Calculated properties

We ran PBEsol on Ca1 Cs1 I6 La1 in P312, No. 149 and found that its shear modulus (Hill average) is 2.42 GPa, its Young's modulus (Hill average) is 6.46 GPa, its elastic constant C11 is 16.36 GPa, its elastic constant C12 is 9.74 GPa and its elastic constant C13 is 6.07 GPa. When Ag2 Ba1 Mg1 O8 V2 in P-3, No. 147 is calculated with PBEsol, the shear modulus (Hill average) is 33.38 GPa, the Young's modulus (Hill average) is 89.37 GPa, the elastic constant C11 is 158.5 GPa, the elastic constant C12 is 89.46 GPa and the elastic constant C13 is 60.94 GPa. We ran PBEsol on CaAl2P2 in R-3m and found that its shear modulus (Hill average) is 45.88 GPa, its Young's modulus (Hill average) is 113.3 GPa, its elastic constant C11 is 145.2 GPa, its elastic constant C12 is 34.03 GPa, its elastic constant C13 is 38.62 GPa and its elastic constant C33 is 127.1 GPa. We ran MACE-MPA-0 (machine-learned potential) on Ga3NPSb in P3m1 and found that its shear modulus (Hill average) is 16.11 GPa, its Young's modulus (Hill average) is 44.27 GPa, its elastic constant C11 is 70.84 GPa, its elastic constant C12 is 42.21 GPa, its elastic constant C13 is 53.26 GPa and its elastic constant C33 is 105.7 GPa. When Y4SiGeS2 in I-4m2 is calculated with PBEsol, the shear modulus (Hill average) is 52.40 GPa, the Young's modulus (Hill average) is 129.7 GPa, the elastic constant C11 is 202.7 GPa, the elastic constant C12 is 24.05 GPa, the elastic constant C13 is 22.08 GPa and the elastic constant C33 is 200.4 GPa. When Cu2 Ge1 Se1 Te3 Zn1 in P1, No. 1 is calculated with SevenNet-l3i5 (machine-learned potential), the shear modulus (Hill average) is 18.69 GPa, the Young's modulus (Hill average) is 50.04 GPa, the highest zone-centre vibration of the computed cell is 219.0 cm⁻¹, the energy of mixing from Cu2ZnGeTe4 and Cu2ZnGeSe4 in the I-4 structure is 7.490 meV/atom, the Poisson's ratio (Hill average) is 0.339 and the longitudinal speed of sound in a polycrystal is 3.668 km/s. When In2Ga2Al3As7 in R3m is calculated with PET-MAD-S 1.6 (machine-learned potential), the shear modulus (Hill average) is 34.50 GPa, the Young's modulus (Hill average) is 87.52 GPa, the elastic constant C11 is 114.8 GPa, the elastic constant C12 is 39.97 GPa, the elastic constant C13 is 32.44 GPa and the elastic constant C33 is 127.3 GPa. We ran rVV10 on PbB2O3F2 in P31m and found that its shear modulus (Hill average) is 57.22 GPa, its Young's modulus (Hill average) is 138.0 GPa, its elastic constant C11 is 227.4 GPa, its elastic constant C12 is 57.43 GPa, its elastic constant C13 is 26.98 GPa and its elastic constant C33 is 96.16 GPa. We ran MACE-MPA-0 (machine-learned potential) on Cs3RbMg4Bi4 in I4mm and found that its shear modulus (Hill average) is 10.16 GPa, its Young's modulus (Hill average) is 25.38 GPa, its highest zone-centre vibration of the computed cell is 225.7 cm⁻¹, its energy of mixing from CsMgBi and RbMgBi in the P4/nmm structure is 1.020 meV/atom, its Poisson's ratio (Hill average) is 0.249 and its longitudinal speed of sound in a polycrystal is 2.462 km/s. We ran Stillinger-Weber (force field) on Cd4HgS4Te in I-4m2 and found that its shear modulus (Hill average) is 31.15 GPa, its Young's modulus (Hill average) is 79.33 GPa, its elastic constant C11 is 100.2 GPa, its elastic constant C12 is 31.38 GPa, its elastic constant C13 is 42.33 GPa and its elastic constant C33 is 92.46 GPa. We ran HSE06 on TaOs2In in Fm-3m and found that its shear modulus (Hill average) is 149.8 GPa, its Young's modulus (Hill average) is 380.8 GPa, its elastic constant C11 is 445.4 GPa, its elastic constant C12 is 193.1 GPa, its elastic constant C44 is 168.0 GPa and its Poisson's ratio (Hill average) is 0.271. When Ca2 N2 Se1 in C2/c, No. 15 is calculated with PET-MAD-S 1.6 (machine-learned potential), the shear modulus (Hill average) is 28.70 GPa, the Young's modulus (Hill average) is 72.17 GPa, the highest zone-centre vibration of the computed cell is 1623 cm⁻¹, the Poisson's ratio (Hill average) is 0.257, the longitudinal speed of sound in a polycrystal is 5.149 km/s and the transverse speed of sound in a polycrystal is 2.944 km/s. When TiGaSb in P4/nmm is calculated with PET-OMat-S (machine-learned potential), the shear modulus (Hill average) is 39.90 GPa, the Young's modulus (Hill average) is 103.6 GPa, the elastic constant C11 is 111.5 GPa, the elastic constant C12 is 77.49 GPa, the elastic constant C13 is 62.54 GPa and the elastic constant C33 is 143.5 GPa. We ran PET-OMAD-S (machine-learned potential) on O4 Pt1 Sn1 in P2/m, No. 10 and found that its shear modulus (Hill average) is 86.44 GPa, its Young's modulus (Hill average) is 227.4 GPa, its Poisson's ratio (Hill average) is 0.316, its longitudinal speed of sound in a polycrystal is 5.935 km/s, its transverse speed of sound in a polycrystal is 3.081 km/s and its elastic Debye temperature is 455.1 K. When ZrTa2Al4 in I4/mmm is calculated with EAM (force field), the shear modulus (Hill average) is 22.51 GPa, the Young's modulus (Hill average) is 63.50 GPa, the elastic constant C11 is 128.5 GPa, the elastic constant C12 is 120.2 GPa, the elastic constant C13 is 93.01 GPa and the elastic constant C33 is 206.9 GPa. When ordered Ba0.5Sr0.5Pd2Sn2 in P-1, No. 2 is calculated with PET-OMAD-S (machine-learned potential), the shear modulus (Hill average) is 14.27 GPa, the Young's modulus (Hill average) is 39.78 GPa, the highest zone-centre vibration of the computed cell is 187.3 cm⁻¹, the energy of mixing from BaPd2Sn2 and SrPd2Sn2 in the C2/m structure is 0.696 meV/atom, the Poisson's ratio (Hill average) is 0.394 and the longitudinal speed of sound in a polycrystal is 3.228 km/s.